Simulation summary

At the GGA-PBEsol level, the band of the antisymmetric C-H stretch of CH3 bonded to C (4 modes per cell) at the reacting site after the step O-SiMe3* + SiH2(NEt2)2 → O-SiH2(NEt2)* + SiMe3(NEt2) (earlier: SiMe3(NMe2) binds at O-H and loses NMe2 as HNMe2) on (101) surface of α-cristobalite SiO$_{2}$ with 4.9 Q³ silanols/nm² (cell covering 1.6 square nanometres) (remark: not checked against measurements; the product may have lower forms; rough, from few k-points) shows an integrated IR absorption intensity per cell, summed over both in-plane polarisations of 47 km/mol.
According to r2SCAN+rVV10, the band of the Si-O stretch of OH bonded to Si (5 modes per cell) at the reacting site before the step O-H* + SiMe3(NMe2) → O-SiMe3* + HNMe2 on Si(111) with each topmost Si atom capped by a single OH group (cell covering 1.2 square nanometres) (remark: not checked against measurements; an idealized termination) has a per-cell infrared absorption intensity for light polarized normal to the surface of 220 km/mol.
At the r2SCAN+rVV10 level, the band of the free N-H stretch of hydrogen-bonded NH2 bonded to Hf and Si (the higher in wavenumber of 2 such; one mode per cell) at the reacting site after the step N-HfCl(NH2)2* + NH3 → N-Hf(NH2)3* + HCl (earlier: HfCl4 binds at N-H and loses Cl as HCl, then NH3 replaces the grafted group's Cl with NH2, releasing HCl (twice)) on β-Si3N4(0001) with 6.0 NH2 and 6.0 NH per nm² (1.5 nm² cell) (remark: not checked against measurements; the product may have lower forms) shows a per-cell infrared absorption intensity for light polarized normal to the surface of 2.8 km/mol.
According to rev-vdW-DF2, the band of the Si-Cl stretch of Cl bonded to Si (mixed with the Si-Si stretch of Si bonded to three Cl and Si; the higher in wavenumber of 2 such; one mode per cell) at the reacting site after the step O-H* + O-Si(SiCl3)Cl2* → (O)2Si(SiCl3)Cl* + HCl (earlier: Si2Cl6 binds at O-H and loses Cl as HCl; SiCl3 = trichlorosilyl) on amorphous InGaZnO4 with 6.9 OH per nm² (1.2 nm² cell) (remark: not checked against measurements; one small patch, and a learned potential made the glass; the product may have lower forms) has a per-cell infrared absorption intensity for light polarized normal to the surface of 15 km/mol.